{"formula": "Au2PbCO", "sg": "Amm2", "xc": "DFT-PBEsol", "remark": "doubtful", "mass per unit volume [g cm⁻³]": 12.40, "average nearest-neighbor distance [angstrom]": 2.076, "unit-cell edge length a [angstrom]": 10.66, "b-axis length [angstrom]": 2.694, "lattice constant c [angstrom]": 11.74, "avg. NN distance at the Pb site (9 neighbors) [angstrom]": 3.039}
{"formula": "Li3LaBi2", "sg": "P-3m1", "case": "+2% biaxial strain in (0001), no Poisson relaxation", "xc": "PBE+D3(BJ)", "lowest optical phonon frequency at Γ (imaginary shown as negative) [1/cm]": 62.27}
{"formula": "B1 yttrium antimonide", "case": "at the lattice parameters of YBi", "xc": "DFT-PBEsol", "compression modulus [GPa]": 52, "experiment": "unstrained YSb (Fm-3m): bulk modulus 58 GPa"}
{"formula": "Cd3ZnO4", "sg": "P-43m", "xc": "SevenNet-0 (machine-learned potential)", "volume [Å³/atom]": 16}